| compound | case | method | remark | distance of the Gd atom from the lattice site, charge +2 [Å] |
|---|---|---|---|---|
| rhombohedral YOF | Gd_{Y} center | DD-RSH-CAM | this charge state isn't settled | 0.08 |